Calculated properties

r²SCAN predicts that CuGa3La2Rh4 (P-4m2, No. 115) has a hyperbolic spectral bandwidth Δ(ħω) of 0.00 eV and an average interband dielectric loss factor ε″ over the 800–2500 nm band of 38.
r²SCAN gives AgAl2Cu5 (Pbam, No. 55) a hyperbolic spectral bandwidth Δ(ħω) of 0.00 eV and an average interband dielectric loss factor ε″ over the 800–2500 nm band of 6.7.